the gas-phase abstraction Rh(acac)(cod) + H → Rh(cyclo[CH2CH2CHCHCH2CHCHCH])(acac) + H2, acac: acetylacetonate, cod: 1,5-cyclooctadiene | ωB97X-D3(BJ) | Hirshfeld charge on the Rh in the first product: 0.35 e | H-H distance (new bond in the second product): 0.76 Å | H-H Mayer bond order (new bond in the second product): 1.00
the gas-phase abstraction Rh(cod)Cp + CH3 → Rh(cyclo[CH2CH2CHCHCH2CHCHCH])Cp + CH4, cod: 1,5-cyclooctadiene | ωB97X-D3(BJ) | Hirshfeld charge on the Rh in the first product: 0.35 e | C-H distance (new bond in the second product): 1.10 Å | C-H Mayer bond order (new bond in the second product): 1.00 | Hirshfeld charge on the C in the second product: -0.17 e